Calculated properties

extra boron atom in an interstitial position near the (001) Si/SiO2 boundary (atomistic model 2), 0.6 Å into the Si from interface 1, bonded to 2 O + 1 Si at charge +1, bonded to 2 O + 1 Si at charge -1
functional: HISS
remark: one site in one model; one charge is only metastable; includes a wider rearrangement of the stack; not converged with the cell's size; the same calculation in HSE06 missed its lab check
E_t − E_v (0/-1), Si: 1.48 eV

O vacancy near the interface of HfO2/SiO2 on Si(001) (model 2), 0.3 Å from the second SiO2/HfO2 interface, numbered 3, into amorphous HfO2, 3 Hf bonded
functional: TASK
remark: one site in one model; one charge is only metastable; the glass itself may hold the carrier; the defect moves or rebonds away from this site; not converged with the cell's size; a lower structure may be missing; the same calculation in HSE06 missed its lab check
E_t − E_v (+2/0), Si: 1.85 eV

V_N near the Si3N4/Si(111) interface, z = 1.2 Å into a-Si3N4 (z = 0 at interface 1), bonding neighbors: 3 Si
functional: TASK
remark: one site in one model; the defect moves or rebonds away from this site; the same calculation in HSE06 missed its lab check
E_t − E_v (+1/-1), Si: 0.59 eV

near-interfacial V_N (H added) in Si2N2O/Si(001), in the silicon, 0.2 Å away from interface 1
functional: r2SCAN
remark: one site in one model; one charge is only metastable; the defect moves or rebonds away from this site; includes a wider rearrangement of the stack; the same calculation in HSE06 missed its lab check
E_t − E_v (+1/0), Si: -0.78 eV

W replacing Si near the interface of Si4O5N2 on Si(001), at a depth of 1.4 Å in amorphous Si4O5N2 from interface 2, with 1 N and 3 O nearest neighbors
functional: HISS
remark: one site in one model; the same calculation in HSE06 missed its lab check
E_t − E_v (+1/0), Si: 0.86 eV